Formula; Case; Theory; Remark; log10 of the first-order rate coefficient at the high-pressure limit, in s⁻¹, at 200 °C; log10 of the first-order rate coefficient at the high-pressure limit, in s⁻¹, at 300 °C; log10 of the first-order rate coefficient at the high-pressure limit, in s⁻¹, at 400 °C
gas-phase reaction Sn(OEt)4 → Sn(OH)(OEt)3 + C2H4; -; transition-state theory on PBE0-D3(BJ); not checked against measurements; -13.5; -8.6; -5.2
gas-phase reaction BH2(SMe) → BH + MeSH; -; transition-state theory on ωB97M-V//PBE0-D3(BJ); "not checked against measurements; the saddle lies below the separated products; the program warned about an electronic state"; -32.4; -24.4; -18.7
gas-phase reaction PEt3 → PHEt2 + C2H4; -; transition-state theory on ωB97M-V//PBE0-D3(BJ); not checked against measurements; -20.9; -14.8; -10.5
the gas-phase reaction Lu(OEt)3 → Lu(OH)(OEt)2 + C2H4; -; transition-state theory on r2SCAN-D4//PBE0-D3(BJ); not checked against measurements; -16.2; -11.0; -7.3
gas-phase reaction In(NiPr2)3 → InH(NiPr2)2 + iPrN=CMe2; -; transition-state theory on r2SCAN-D4//PBE0-D3(BJ); not checked against measurements; -0.3; 2.0; 3.7
gas-phase reaction Si(nPr)F3 → SiHF3 + propene; -; transition-state theory on PBE0-D3(BJ); not checked against measurements; -22.6; -16.3; -11.9
gas-phase reaction Bi(NHMe)3 → BiH(NHMe)2 + HN=CH2; -; transition-state theory on ωB97M(2)//PBE0-D3(BJ); not checked against measurements; -7.8; -4.1; -1.5
the gas-phase reaction Ta(NEt)Et3 → Ta(NEt)HEt2 + C2H4; -; transition-state theory on r2SCAN-D4//ωB97M-V; "not checked against measurements; the saddle lies below the separated products"; -1.5; 0.9; 2.6
gas-phase reaction CrO2(OiPr)2 → CrO2(OH)(OiPr) + propene; -; transition-state theory on PBE0-D3(BJ); not checked against measurements; -10.1; -5.9; -2.9
the gas-phase reaction SiH3(NiPr2) → SiH(NiPr2) + H2; -; transition-state theory on PBE0-D3(BJ); not checked against measurements; -13.4; -8.8; -5.5
gas-phase reaction SiH2I2 → SiI2 + H2; -; transition-state theory on PBE0-D3(BJ); not checked against measurements; -14.2; -9.4; -5.9
gas-phase reaction Sn(NMe2)2 → SnH(NMe2) + MeN=CH2; -; transition-state theory on CCSD(T)//PBE0-D3(BJ); not checked against measurements; -2.4; 0.4; 2.4
gas-phase reaction Zr(NHiPr)(NMe2)3 → Zr(NH2)(NMe2)3 + propene; -; transition-state theory on r2SCAN-D4//PBE0-D3(BJ); not checked against measurements; -16.8; -11.6; -7.9
gas-phase reaction GaH2(CF3) → GaH + CHF3; -; transition-state theory on ωB97M-V//PBE0-D3(BJ); not checked against measurements; -14.8; -9.9; -6.3
gas-phase reaction Si(NMe2)3(NiPr2) → Si(NHiPr)(NMe2)3 + propene; -; transition-state theory on ωB97M-V//PBE0-D3(BJ); not checked against measurements; -19.3; -13.6; -9.6
gas-phase reaction Ti(NHMe)(NMe2)3 → TiH(NMe2)3 + HN=CH2; -; transition-state theory on PBE0-D3(BJ); not checked against measurements; -11.7; -7.4; -4.3
gas-phase reaction Hf(tBu)Cl3 → HfHCl3 + Me2C=CH2; -; transition-state theory on r2SCAN-D4//PBE0-D3(BJ); not checked against measurements; -0.8; 1.7; 3.5
gas-phase reaction Hf(NHtBu)(NMe2)3 → Hf(NH2)(NMe2)3 + Me2C=CH2; -; transition-state theory on PBE0-D3(BJ); not checked against measurements; -18.0; -12.6; -8.7
gas-phase reaction Mo(NtBu)2H(NMe2) → Mo(NtBu)2 + HNMe2; -; transition-state theory on CCSD(T)//PBE0-D3(BJ); "not checked against measurements; the saddle lies below the separated products; a ground state's spin is unsure; the products need a change of spin"; -11.7; -6.3; -2.5
gas-phase reaction Zr(NiPr2)(OMe)3 → ZrH(OMe)3 + iPrN=CMe2; -; transition-state theory on r2SCAN-D4//PBE0-D3(BJ); "not checked against measurements; the saddle lies below the separated products"; -4.1; -1.2; 0.9
the gas-phase reaction SiH3Me → SiH2 + CH4; -; transition-state theory on CCSD(T)//PBE0-D3(BJ); not checked against measurements; -19.3; -13.4; -9.4
gas-phase reaction Cd(NEt2)2 → Cd(NHEt)(NEt2) + C2H4; -; transition-state theory on ωB97M-V//PBE0-D3(BJ); "not checked against measurements; a lower saddle may have been missed"; -15.1; -10.1; -6.5
the gas-phase reaction GeCl3(NiPr2) → GeCl3(NHiPr) + propene; -; transition-state theory on CCSD(T)//PBE0-D3(BJ); not checked against measurements; -17.3; -11.8; -8.0
gas-phase reaction Hf(nBu)(NMe2)3 → HfH(NMe2)3 + C4H8; C4H8: 1-butene; transition-state theory on ωB97M(2)//PBE0-D3(BJ); not checked against measurements; -2.2; 0.5; 2.3